Calculated properties

Task: estimate the GGA-PBEsol result for spinel CdAl2O4 in Fd-3m.
Answer: longitudinal speed of sound in a polycrystal 7.325 km/s, transverse speed of sound in a polycrystal 3.650 km/s and elastic Debye temperature 556.7 K

Task: estimate the GGA-PBEsol result for TaMnPt2 in I4/mmm.
Answer: longitudinal speed of sound in a polycrystal 4.854 km/s, transverse speed of sound in a polycrystal 2.659 km/s and elastic Debye temperature 360.2 K

Q: What does HISS give for VSn2O6 in C2/m?
A: The longitudinal speed of sound in a polycrystal is 6.651 km/s, the transverse speed of sound in a polycrystal is 3.501 km/s and the elastic Debye temperature is 516.1 K.

Task: estimate the r²SCAN result for CrMnCoSi in F-43m (remark: doubtful).
Answer: longitudinal speed of sound in a polycrystal 6.038 km/s, transverse speed of sound in a polycrystal 2.433 km/s and elastic Debye temperature 354.9 K